Computed values

At the r2SCAN level, NdPaO4 (Fd-3m) (remark: 4f levels left out) shows a computed E_gap of 3.22 eV.

At the r2SCAN level, MgPd (P4/mmm, tetragonal) shows a ΔE_f of -0.72 eV per atom.

At the r2SCAN level, AlSi3C3N (Pmn21, orthorhombic) shows an incompressibility of 223 GPa.

At the G0W0@r²SCAN (with r²SCAN's spin-orbit coupling added) level, Ba5In3HfTa3O18 (P3m1) shows a computed minimum direct band gap (G0W0+SOC) of 4.67 eV and a lowest direct bandgap relative to the fundamental bandgap (one-shot GW with spin-orbit interaction) of 0.52 eV.